Simulation summary

Q: What does PET-MAD-S 1.6 (machine-learned potential) give for CuAgZn4In2Se8 [Amm2]?
A: The polycrystalline shear modulus in the Voigt-Reuss-Hill approximation is 22.20 GPa, the VRH Young's modulus is 58.91 GPa, the highest Γ-point phonon frequency of the simulation cell is 220.5 cm^-1, the excess enthalpy over a mechanical mixture of I-42m CuZn2InSe4 and I-42m AgZn2InSe4 is 3.725 meV atom⁻¹, the ν_VRH is 0.327 and the longitudinal sound speed in the polycrystalline material is 3.962 km/s.

Task: estimate the MACE-MPA-0 (machine-learned potential) result for monoclinic FeCo3 [C2/c].
Answer: polycrystalline shear modulus in the Voigt-Reuss-Hill approximation 55.40 GPa and VRH Young's modulus 149.0 GPa

Task: estimate the PET-OMAD-S (machine-learned potential) result for monoclinic In3AlN4 [Pm].
Answer: polycrystalline shear modulus in the Voigt-Reuss-Hill approximation 62.84 GPa, VRH Young's modulus 164.7 GPa, ν_VRH 0.310, HV (empirical estimate) 9.489 GPa, longitudinal sound speed in the polycrystalline material 6.029 km/s and polycrystalline shear wave velocity 3.162 km/s

Task: estimate the MACE-MPA-0 (machine-learned potential) result for tetragonal AlIn4Ga3N8 [P-4].
Answer: polycrystalline shear modulus in the Voigt-Reuss-Hill approximation 63.25 GPa, VRH Young's modulus 163.7 GPa, C11 185.2 GPa, C12 105.3 GPa, C13 110.0 GPa and C33 173.4 GPa

Task: estimate the PET-MAD-S 1.6+D3(BJ) (machine-learned potential) result for monoclinic HfTiBr8 [P2].
Answer: polycrystalline shear modulus in the Voigt-Reuss-Hill approximation 7.81 GPa, VRH Young's modulus 19.53 GPa and highest Γ-point phonon frequency of the simulation cell 343.3 cm^-1

Task: estimate the PET-OMAD-S (machine-learned potential) result for trigonal Cu5Au4Zn3 [P321].
Answer: polycrystalline shear modulus in the Voigt-Reuss-Hill approximation 31.27 GPa, VRH Young's modulus 87.72 GPa, highest Γ-point phonon frequency of the simulation cell 218.2 cm^-1, excess enthalpy over a mechanical mixture of P-6m2 Cu3Zn and P-6m2 Au3Zn -3.589 meV atom⁻¹, ν_VRH 0.403 and longitudinal sound speed in the polycrystalline material 3.865 km/s

Task: estimate the PET-OMat-S (machine-learned potential) result for tetragonal Ta2RuCo [P4/mmm] (remark: not the ground state).
Answer: polycrystalline shear modulus in the Voigt-Reuss-Hill approximation 43.65 GPa, VRH Young's modulus 123.0 GPa, C11 273.6 GPa, C12 183.6 GPa, C13 215.4 GPa and C33 243.9 GPa

Q: What does PBEsol give for orthorhombic SrCa3Zn2N4 [Amm2]?
A: The polycrystalline shear modulus in the Voigt-Reuss-Hill approximation is 43.58 GPa, the VRH Young's modulus is 111.2 GPa, the highest Γ-point phonon frequency of the simulation cell is 687.3 cm^-1, the excess enthalpy over a mechanical mixture of I4/mmm Ca2ZnN2 and I4/mmm Sr2ZnN2 is 23.22 meV atom⁻¹, the ν_VRH is 0.276 and the longitudinal sound speed in the polycrystalline material is 5.954 km/s.

Task: estimate the PET-OMat-S+D3(BJ) (machine-learned potential) result for triclinic Ga5SbP3As [P1].
Answer: polycrystalline shear modulus in the Voigt-Reuss-Hill approximation 43.31 GPa, VRH Young's modulus 107.7 GPa, highest Γ-point phonon frequency of the simulation cell 369.1 cm^-1, excess enthalpy over a mechanical mixture of I-4 Ga5P4As and I-4 Ga5Sb4As 19.91 meV atom⁻¹, ν_VRH 0.244 and HV (empirical estimate) 6.540 GPa

In the lab, CdTe (F-43m) shows a shear modulus of 14.2 GPa, a Young's modulus of 37.3 GPa, a C11 of 53.5 GPa (cubic), a C12 of 36.5 GPa (cubic, single crystal, 300 K, ultrasonic or resonance frequency), a C44 of 20.44 GPa (zincblende, 300 K) and a Poisson's ratio of 0.41 (zincblende).
Q: What does RPBE give for sphalerite-type cadmium(II) telluride?
A: The polycrystalline shear modulus in the Voigt-Reuss-Hill approximation is 12.93 GPa, the VRH Young's modulus is 34.02 GPa, the C11 is 41.64 GPa, the C12 is 25.35 GPa, the C44 is 17.62 GPa and the ν_VRH is 0.316.

Task: estimate the SevenNet-l3i5 (machine-learned potential) result for TaNb5Fe7 [R3m].
Answer: polycrystalline shear modulus in the Voigt-Reuss-Hill approximation 64.31 GPa, VRH Young's modulus 173.5 GPa, highest Γ-point phonon frequency of the simulation cell 316.8 cm^-1, excess enthalpy over a mechanical mixture of R-3m Ta6Fe7 and R-3m Nb6Fe7 1.172 meV atom⁻¹, ν_VRH 0.349 and longitudinal sound speed in the polycrystalline material 5.460 km/s

Measurements on BN (cubic, F-43m) find a shear modulus of 405 GPa (polycrystal, 298 K, binderless sintered, grain size 2-12 um). Measurements on BN (α, P63/mmc) find a Young's modulus of 84.83 GPa (ceramic, 298 K, hot-pressed, parallel to pressing direction).
Q: What does LDA give for hexagonal boron nitride [P-6m2]?
A: The polycrystalline shear modulus in the Voigt-Reuss-Hill approximation is 105.1 GPa, the VRH Young's modulus is 257.6 GPa, the C11 is 969.8 GPa, the C12 is 239.8 GPa, the C13 is -0.29 GPa and the C33 is 41.74 GPa.

Task: estimate the r2SCAN result for orthorhombic In3GaAs2Sb2 [Fmm2].
Answer: polycrystalline shear modulus in the Voigt-Reuss-Hill approximation 27.42 GPa, VRH Young's modulus 69.93 GPa, highest Γ-point phonon frequency of the simulation cell 221.6 cm^-1, excess enthalpy over a mechanical mixture of P-4m2 In2AsSb and P-4m2 Ga2AsSb 7.620 meV atom⁻¹, ν_VRH 0.275 and HV (empirical estimate) 4.141 GPa

Q: What does PET-MAD-S 1.6 (machine-learned potential) give for tetragonal LaB5C [P4mm]?
A: The polycrystalline shear modulus in the Voigt-Reuss-Hill approximation is 112.4 GPa, the VRH Young's modulus is 277.2 GPa, the C11 is 377.9 GPa, the C12 is 50.22 GPa, the C13 is 66.01 GPa and the C33 is 442.8 GPa.

Q: What does PET-MAD-S 1.6 (machine-learned potential) give for rhombohedral V6BiSb3 [R3m]?
A: The polycrystalline shear modulus in the Voigt-Reuss-Hill approximation is 38.70 GPa, the VRH Young's modulus is 104.0 GPa, the highest Γ-point phonon frequency of the simulation cell is 270.9 cm^-1, the ν_VRH is 0.343, the longitudinal sound speed in the polycrystalline material is 4.476 km/s and the polycrystalline shear wave velocity is 2.186 km/s.

Task: estimate the MACE-MPA-0 (machine-learned potential) result for AgPtNi2Cd3Sn3 [Pm].
Answer: polycrystalline shear modulus in the Voigt-Reuss-Hill approximation 25.18 GPa, VRH Young's modulus 68.03 GPa, highest Γ-point phonon frequency of the simulation cell 181.9 cm^-1, excess enthalpy over a mechanical mixture of Pm Pt2Ni2Cd3Sn3 and Pm Ag2Ni2Cd3Sn3 5.338 meV atom⁻¹, ν_VRH 0.351 and longitudinal sound speed in the polycrystalline material 3.442 km/s

Q: What does PBEsol give for rhombohedral Sn4S6TeSe [R3m]?
A: The polycrystalline shear modulus in the Voigt-Reuss-Hill approximation is 22.98 GPa, the VRH Young's modulus is 57.53 GPa, the highest Γ-point phonon frequency of the simulation cell is 299.3 cm^-1, the excess enthalpy over a mechanical mixture of R-3m Sn2S3Se and R-3m Sn2S3Te is 3.340 meV atom⁻¹, the ν_VRH is 0.252 and the longitudinal sound speed in the polycrystalline material is 3.764 km/s.

Task: estimate the EAM (force field) result for tetragonal CoAgCu2 [P4/mmm].
Answer: polycrystalline shear modulus in the Voigt-Reuss-Hill approximation 38.07 GPa, VRH Young's modulus 103.1 GPa, C11 172.4 GPa, C12 64.98 GPa, C13 107.8 GPa and C33 160.1 GPa

Q: What does MACE-MPA-0 (machine-learned potential) give for trigonal Zr2VN3 [P-3m1]?
A: The polycrystalline shear modulus in the Voigt-Reuss-Hill approximation is 115.2 GPa, the VRH Young's modulus is 299.0 GPa, the C11 is 386.5 GPa, the C12 is 164.7 GPa, the C13 is 180.5 GPa and the C33 is 389.8 GPa.

Task: estimate the MACE-MPA-0 (machine-learned potential) result for monoclinic PdPtS2 [P2/m].
Answer: polycrystalline shear modulus in the Voigt-Reuss-Hill approximation 25.79 GPa, VRH Young's modulus 71.75 GPa, ν_VRH 0.391, longitudinal sound speed in the polycrystalline material 4.269 km/s, polycrystalline shear wave velocity 1.806 km/s and Debye temperature (elastic) 227.1 K